DFT results

Formula  Symmetry  Case  Theory  Result  experimental value
Ti2CoPtSi2  P21/m  (010) surface, 5.6 Å film  PBE  density of states within about 0.2 eV of the Fermi level 0.955 states/eV per atom  -
monoclinic PtSnSe4  C2/c  ultrathin sheet, 2 layers thick  PBE+D3(BJ)  electron affinity 4.5 eV  -
trigonal Sn6CuAu5  P-3m1  point defect V_Sn[0] (site 3 of 3), cell size N_atoms = 36  PBEsol  density of states within about 0.4 eV of the Fermi level 0.360 states/eV per atom  -
rhombohedral Os5Co  R32  -  PET-OMat-S (machine-learned potential)  bulk modulus 346 GPa  -
ZnSiN2  P3m1  (11-20) surface, 9.1 Å film  r²SCAN  surface energy 1.1 J/m²  -
trigonal ordered HfSe0.75Te1.25  P3m1  point defect Se_i[0], cell size N_atoms = 36  LDA  density of states within about 0.4 eV of the Fermi level 0.241 states/eV per atom  -
orthorhombic ordered Ba0.5Sr0.5(010)  Cmmm  13.4 Å thick film  PBEsol  mean distance to the nearest neighbour 4.080 Å; distance between the film's outermost nuclei 10.12 Å; shortest distance between two atoms 4.025 Å  -
orthorhombic ordered In0.2Ga0.8As  Imm2  -  SevenNet-l3i5 (machine-learned potential)  formation energy -0.3 eV per atom  -
CuTeBr  Fddd  -  rSCAN  calculated smallest direct gap 1.138 eV  CuTeBr (I41/amd): optical gap 1.4 eV (single crystal, 298 K, spectral reflectance)
monoclinic ordered PtGe0.5Si0.5(010)  P2_1/m  3.7 Å thick film  RPBE  work function 4.7 eV  -
W  Im-3m  -  LDA  density of states within about 0.4 eV of the Fermi level 0.498 states/eV per atom  -
hexagonal Cu2AgCo  P-6m2  -  MACE-MPA-0 (machine-learned potential)  volume 13 Å³ per atom  -